- monoclinic CdSbS2Cl in #12: HSE06 unit-cell parameter a 13.02 Å, cell length b 3.876 Å, cell length c 9.776 Å, density 4.492 g/cc, mean NN distance 2.555 Å, ∠(a, c) of the conventional cell 90.02 °
- orthorhombic Au3InSb2 in #63: r2SCAN unit-cell parameter a 13.18 Å, cell length b 7.597 Å, cell length c 5.586 Å, density 11.28 g/cc, mean NN distance 2.830 Å